First-principles data

Task: estimate the LAK on r2SCAN geometries result for a Zn atom (neighbours O at 1.93, 1.95 and 1.96 Å; nearest metal Zn at 2.86 Å; 1.76 Å from the defect) at an O vacancy (charge +1; the missing O was bonded to 2 Ga and 2 Zn; nearest metals Zn at 1.8 Å, Zn at 1.8 Å, Ga at 2.1 Å, Ga at 2.4 Å and Ga at 3.5 Å) in amorphous Ga-Zn oxide (Ga:Zn = 2:1) (remark: not checked against measurements; a learned potential made the glass; the isotropic part lacks core polarization; this form is never the stable one in HSE06).
Answer: A<sub>iso</sub>(⁶⁷Zn) 87.0 MHz, principal ⁶⁷Zn hyperfine coupling constant of smallest magnitude 79.0 MHz, ⁶⁷Zn HFC tensor principal value of intermediate magnitude 81.0 MHz and principal ⁶⁷Zn hyperfine coupling constant of largest magnitude 100 MHz

Task: estimate the HSE06 on r2SCAN geometries result for a Zn atom (neighbours O at 1.94, 2.02 and 2.04 Å; nearest metal Zn at 2.61 Å; 2.03 Å from the defect) with the most spin in its sphere at an O vacancy holding one H (charge 0; as H on metal; the missing O was bonded to 1 Ga and 3 Zn; nearest metals Ga at 2.0 Å, Zn at 2.0 Å, Zn at 2.3 Å, Zn at 2.4 Å and Ga at 3.6 Å) in amorphous Ga-Zn oxide (Ga:Zn = 1:2) (remark: not checked against measurements; a learned potential made the glass; the isotropic part lacks core polarization; this form is never the stable one in HSE06).
Answer: A<sub>iso</sub>(⁶⁷Zn) 390 MHz, principal ⁶⁷Zn hyperfine coupling constant of smallest magnitude 377 MHz, ⁶⁷Zn HFC tensor principal value of intermediate magnitude 377 MHz and principal ⁶⁷Zn hyperfine coupling constant of largest magnitude 416 MHz

Q: What does HSE06 on r2SCAN geometries give for a Zn atom (neighbours O at 1.90 and 1.99 Å; H at 1.69 Å; nearest metal In at 2.77 Å; 1.69 Å from the defect) at an O vacancy holding one H (charge 0; as H on metal; the missing O was bonded to 2 In and 1 Zn; nearest metals Zn at 1.8 Å, In at 2.2 Å, In at 2.3 Å, Zn at 2.9 Å and Ga at 3.5 Å) in amorphous multicomponent oxide with In, Ga and Zn cations in a mole ratio of 2:1:2 (remark: not checked against measurements; a learned potential made the glass; it may ionize in a larger cell; the isotropic part lacks core polarization; this form is never the stable one in HSE06)?
A: The A<sub>iso</sub>(⁶⁷Zn) is 243 MHz, the principal ⁶⁷Zn hyperfine coupling constant of smallest magnitude is 230 MHz, the ⁶⁷Zn HFC tensor principal value of intermediate magnitude is 232 MHz and the principal ⁶⁷Zn hyperfine coupling constant of largest magnitude is 266 MHz.

Task: estimate the r²SCAN result for a Zn atom (neighbours O at 1.95, 1.96, 1.99 and 2.05 Å; nearest metal Zn at 2.82 Å; 4.84 Å from the defect) at an O vacancy with one H 3.3 Å away (charge 0; as H on metal; the missing O was bonded to 4 Zn; the metals nearest to the vacant site are In at 1.8 Å, Zn at 2.0 Å, Zn at 2.1 Å, In at 2.5 Å and Zn at 3.4 Å) in amorphous indium zinc oxide with an atomic In:Zn ratio of 1:5 (remark: not checked against measurements; a learned potential made the glass; it may ionize in a larger cell; the isotropic part lacks core polarization; this form is never the stable one in HSE06).
Answer: A<sub>iso</sub>(⁶⁷Zn) 14.1 MHz, principal ⁶⁷Zn hyperfine coupling constant of smallest magnitude 13.2 MHz, ⁶⁷Zn HFC tensor principal value of intermediate magnitude 13.5 MHz and principal ⁶⁷Zn hyperfine coupling constant of largest magnitude 15.6 MHz

Q: What does r²SCAN give for a Zn atom (neighbours O at 1.83, 1.96 and 2.04 Å; nearest metal Ga at 2.67 Å; 1.85 Å from the defect) at an O vacancy (charge +1; the missing O was bonded to 2 In, 1 Ga and 1 Zn; nearest metals Zn at 1.9 Å, Ga at 2.0 Å, In at 2.5 Å, In at 2.7 Å and Ga at 3.2 Å) in amorphous In-Ga-Zn oxide (In:Ga:Zn = 4:1:1) (remark: not checked against measurements; a learned potential made the glass; the structure isn't a minimum in HSE06; the isotropic part lacks core polarization; this form is never the stable one in HSE06)?
A: The A<sub>iso</sub>(⁶⁷Zn) is 100 MHz, the principal ⁶⁷Zn hyperfine coupling constant of smallest magnitude is 86.0 MHz, the ⁶⁷Zn HFC tensor principal value of intermediate magnitude is 94.0 MHz and the principal ⁶⁷Zn hyperfine coupling constant of largest magnitude is 119 MHz.

Q: What does LAK on r2SCAN geometries give for a Zn atom (neighbours O at 1.95, 1.99 and 2.07 Å; nearest metal Ga at 2.84 Å; 1.66 Å from the defect) at an O vacancy (charge +1; the missing O was bonded to 2 Ga and 1 Zn; nearest metals Ga at 1.7 Å, Zn at 1.7 Å, Ga at 2.9 Å, Ga at 3.1 Å and Ga at 3.3 Å) in amorphous multicomponent oxide with In, Ga and Zn cations in a mole ratio of 1:4:1 (remark: not checked against measurements; a learned potential made the glass; the isotropic part lacks core polarization; this form is never the stable one in HSE06)?
A: The A<sub>iso</sub>(⁶⁷Zn) is 81.0 MHz, the principal ⁶⁷Zn hyperfine coupling constant of smallest magnitude is 72.0 MHz, the ⁶⁷Zn HFC tensor principal value of intermediate magnitude is 78.0 MHz and the principal ⁶⁷Zn hyperfine coupling constant of largest magnitude is 92.0 MHz.